Computed values

Compound & Space group & Functional & Remark & E$_{form}$ [eV atom⁻¹] \\
\hline
Ba$_{2}$SnS$_{3}$ & C2/c & optB86b-vdW & doubtful: it includes the strain energy of another functional's geometry & -1.72 \\
HfCu$_{3}$SeS$_{3}$ & R3m & PET-MAD-S 1.6 (machine-learned potential) & - & -0.70 \\
Sr$_{3}$AgPd$_{2}$Zn$_{3}$Ga$_{3}$ & Cm & PBEsol & doubtful: it relaxed to a cell whose proportions differ from the given one's by over 8% & -0.43 \\
Na$_{2}$HfWO$_{6}$ & R-3 & MS1 & - & -2.60 \\
SnPb$_{2}$O$_{6}$ & C2/m & SCAN & doubtful: it includes the strain energy of another functional's geometry & -1.25 \\
CaGeF6 & R-3 & LDA & doubtful: it includes the strain energy of another functional's geometry & -3.26 \\
Cu2TlAlSeS3 & P1 & HSE06 & - & -0.62 \\
TaV5Se4 & Cmmm & rVV10 & - & -0.44 \\
Ba$_{3}$AlO & Pm-3m & LDA & - & -1.19 \\
Mg2Sc2Au2AgZn & P-4m2 & mBEEF & - & -0.66 \\
Fr$_{2}$KYI$_{6}$ & Fm-3m & r2SCAN & - & -1.86 \\
Ag2In2Sb & P-3m1 & MACE-MPA-0 (machine-learned potential) & - & 0.03 \\
Ga$_{4}$SiO$_{8}$ & C2/m & N12 & doubtful: it includes the strain energy of another functional's geometry & -2.10 \\
Al5As4Sb & I-4m2 & r2SCAN & - & -0.53 \\
PtPdAg$_{4}$ & Pmmm & LDA & - & -0.01 \\
Pt$_{3}$Ag & Cmmm & r2SCAN & - & -0.03 \\
Hf2ZrCo3Ni3Ga3 & Imm2 & HSE06 & doubtful: it includes the strain energy of another functional's geometry & -0.64 \\
Sr$_{2}$AuO$_{2}$Br & R-3m & vdW-DF2 & - & -2.41 \\
Ca$_{3}$PbS$_{4}$ & P4/mmm & rev-vdW-DF2 & - & -1.91 \\
Nb$_{2}$Pt & I4/mcm & rMS-RPBEl & doubtful: it includes the strain energy of another functional's geometry & -0.47 \\
Zr$_{3}$WN$_{4}$ & Pmm2 & r²SCAN+SOC & - & -1.44 \\
Ti$_{3}$Mo$_{2}$Rh & P4/mmm & PBEsol & - & -0.36 \\
LiAuSn & P6$_{3}$/mmc & r²SCAN+rVV10 & - & -0.44 \\
Ti$_{4}$O & Pm-3m & PBEsol & - & -1.18 \\